Simulation summary

| Compound | Symmetry | Case | Functional | Remark | Result |
|---|---|---|---|---|---|
| Co2Ni(001) slab | I4_1/amd | 10.3 Å film | r2SCAN meta-GGA | - | E_surf 2.47 J/m^2 |
| SrY2Al9 | R-3m | Ba substituting for Sr, 1 in 4 | MS0 | doubtful: it includes the strain energy of another functional's geometry | substitutional energy -0.05 eV |
| Pt3PdSe8 | - | neutral Pd vacancy (V_Pd) in a sheet, 48-atom cell | HSE06 hybrid DFT | - | calculated widest DOS gap near the Fermi level E_F 0.770 eV; calculated occupied-unoccupied gap 0.770 eV |
| BaZnSi(11-20) slab | P6_3/mmc | 8.6 Å film | r2SCAN+D3(BJ)-ATM | - | E_vac − E_CBM 2.86 eV |
| Sr5Tl3 | Fmmm | neutral Tl vacancy (V_Tl) (site 1 of 3), 32-atom cell, Tl-rich | PET-MAD-S 1.6 (machine-learned potential) | - | energy of formation 1.39 eV |
| SrCaNI | R3m | Bi-for-Ca substitution (Bi_Ca), 1 in 7 | r2SCAN meta-GGA | - | calculated widest DOS gap near the Fermi level E_F 1.212 eV; calculated occupied-unoccupied gap 0.626 eV |
| V2Fe3Si | P6_3/mmc | - | r2SCAN meta-GGA | - | atomic volume 11.9 Å3/atom |
| BaNb4O6 | P4/mmm | Pb substituting for Nb (5-fold site), 12.5% Pb | optB86b-vdW | - | DOS within ~0.4 eV of E_F 0.239 states/eV per atom |
| CsYbI3(001) slab | Pnma | 8.3 Å film | MACE-MPA-0 (machine-learned potential) | - | E_surf 0.15 J/m^2 |
| Gd2S3-type Sc2O3(100) slab | - | 8.4 Å film | DFT-LDA | doubtful: it includes the strain energy of another functional's geometry | E_surf 1.13 J/m^2 |
| Na4InBr5(001) slab | I4/m | 12.2 Å film | r2SCAN meta-GGA | - | VBM depth below vacuum 5.27 eV |
| Sc2GeSe4 | R3m | neutral Se vacancy (V_Se) (site 1 of 4), 28-atom cell, from the pure elements | rev-vdW-DF2 | doubtful: it includes the strain energy of another functional's geometry | energy of formation 2.22 eV |